According to TM, Zr3AgZn2 (space group P4/mmm, #123) has a density of states within about 0.2 eV of the Fermi level of 0.645 states/eV per atom.
According to DFT-LDA, Ti3TaIn2C2 (space group P3m1, #156) has a density of states within about 0.2 eV of the Fermi level of 0.369 states/eV per atom.
According to hybrid DFT (HSE06), HfTi2 (space group P-6m2, #187) has a density of states within about 0.2 eV of the Fermi level of 0.610 states/eV per atom and a mean Fermi velocity of 2.476 10⁵ m/s.
According to revTPSS, W2RuNi (space group Pmm2, #25) (uniaxial strain ε = +1% along [001]) (remark: doubtful: the average over energy may be far from the value at the Fermi level itself, and can even change the other way) has a density of states within about 0.2 eV of the Fermi level of 0.928 states/eV per atom.